First-principles data

Formula, Case, Method, Remark, Result
gas-phase negative ion formation via e⁻ + NbO2F → NbOF⁻ + O, -, ωB97M-V//ωB97X-D3(BJ), not checked against measurements; a ground state's spin is unsure, thermodynamic threshold (T = 0 K) 5.28 eV
rutile-phase TiO2 containing 2 Ga in place of Ti and 1 vacant O site per 8 formula units, "coherent (110) epitaxy on SnO2, most stable of the configurations tested, P1, ideal rutile setting with a ≤ b", DFT (LDA), "not checked against measurements; for one orientation of the dopants; the cell is polar, so this may be a frozen ferroelectric's response; undoped rutile TiO2 comes out much too soft; includes local shifts around the defects", P_ionic from formal oxidation states 27.2 μC/cm²